{"formula": "CdMg3O4", "sg": "R-3m", "xc": "GGA-PBEsol", "shear modulus (Hill average) [GPa]": 90.55, "Young's modulus (Hill average) [GPa]": 226.7, "elastic constant C11 [GPa]": 278.6, "elastic constant C12 [GPa]": 86.37, "elastic constant C13 [GPa]": 82.23}
{"formula": "tetragonal Mg2O4Si", "sg": "No. 122", "xc": "r2SCAN+D3(BJ)-ATM", "static permittivity": 9.0, "observed": "Mg2O4Si (forsterite, Pnma): static permittivity 6.2 (at 1 MHz)"}
{"formula": "Cu2CdSnSe3Te", "sg": "Cm", "case": "-0.5% biaxial strain in the (010) plane", "xc": "PET-OMAD-S+D3(BJ) (machine-learned potential)", "energy relative to the unstrained cell [meV/atom]": 0.347, "mean in-plane stress, positive in tension [GPa]": -0.466}
{"formula": "orthorhombic SSe2Sn4Te", "sg": "No. 65", "xc": "DFT-LDA", "energy of formation [eV per atom]": -0.41}
{"formula": "trigonal AgCu3Hg2", "sg": "No. 164", "xc": "r2SCAN+SOC", "volume [Å³ per atom]": 15.4}
{"formula": "orthorhombic Au3Cu5", "sg": "No. 65", "case": "under 9 GPa pressure", "xc": "EAM (force field)", "remark": "without LO-TO splitting", "top optical phonon [cm⁻¹]": 241}
{"formula": "monoclinic BeCd3STe3", "sg": "No. 8", "xc": "r2SCAN meta-GGA", "volume [Å³ per atom]": 28.9}
{"formula": "tetragonal AlGaP2", "sg": "No. 115", "xc": "PBEsol+D3(BJ)", "energy of formation [eV per atom]": -0.43}
{"formula": "rhombohedral O6SnTiZn2", "sg": "No. 146", "xc": "N12", "volume [Å³ per atom]": 10.6}
{"formula": "triclinic Al2MnS2Se2", "sg": "No. 1", "xc": "GGA-PBEsol", "mean electron mass [electron masses]": 1.15}
{"formula": "trigonal Hf2Te6Ti", "sg": "No. 164", "xc": "rVV10", "density of states within about 0.2 eV of the Fermi level [states/eV per atom]": 0.406, "shear modulus (Hill average) [GPa]": 19.50, "Young's modulus (Hill average) [GPa]": 48.25, "elastic constant C11 [GPa]": 72.00, "elastic constant C12 [GPa]": 16.12, "elastic constant C13 [GPa]": 15.58}
{"formula": "hexagonal Ag3Zr", "sg": "No. 194", "xc": "HSE06 hybrid DFT", "computed band gap [eV]": 0.00}
{"formula": "monoclinic Cr2Hf2N6NbTi", "sg": "No. 5", "xc": "PET-OMat-S (machine-learned potential)", "volume [Å³ per atom]": 10.4}
{"formula": "tetragonal Br2CdF2Rb2", "sg": "No. 139", "case": "same cell size and shape as Rb2CdF2Cl2", "xc": "r2SCAN meta-GGA", "remark": "without LO-TO splitting", "top optical phonon [cm⁻¹]": 316}
{"formula": "Sr3CaO4", "sg": "Cmmm", "xc": "B3LYP", "computed band gap [eV]": 5.18}
{"formula": "Hf2TaCN2", "sg": "I4/mmm", "xc": "HSE06 hybrid DFT", "remark": "doubtful: it includes the strain energy of another functional's geometry", "energy of formation [eV per atom]": -1.42}
{"formula": "PbSi6C7", "sg": "R3m", "xc": "PET-OMAD-S (machine-learned potential)", "remark": "without LO-TO splitting", "top optical phonon [cm⁻¹]": 893}
{"formula": "monoclinic Cd3HgSSe2Te", "sg": "No. 8", "xc": "Stillinger-Weber (force field)", "transverse speed of sound in a polycrystal [km/s]": 2.064, "elastic Debye temperature [K]": 224.4}
{"formula": "YTlGeCl6", "sg": "P312", "xc": "r2SCAN meta-GGA", "remark": "doubtful: two programs disagree under PBEsol", "mean electron mass [electron masses]": 2.43}
{"formula": "rhombohedral B2CdO6Pb", "sg": "No. 148", "xc": "HSE06 hybrid DFT", "bulk modulus [GPa]": 133}
{"formula": "hexagonal CInTiV", "sg": "No. 187", "xc": "r2SCAN+SOC", "density of states within about 0.2 eV of the Fermi level [states/eV per atom]": 0.618}
{"formula": "rhombohedral MgS2Sc", "sg": "No. 166", "xc": "r2SCAN meta-GGA", "resistivity at 300 K [μΩ cm]": 33.5}
{"formula": "monoclinic Cu2GeS3TeZn", "sg": "No. 8", "case": "+1.5% [001]/[010] shear strain", "xc": "GGA-PBEsol", "lowest optical phonon at the zone centre (negative if imaginary) [cm⁻¹]": 67.70}
{"formula": "trigonal Hf3S5Se5Sn2", "sg": "No. 156", "xc": "HSE06+D3(BJ)", "energy of formation [eV per atom]": -1.23}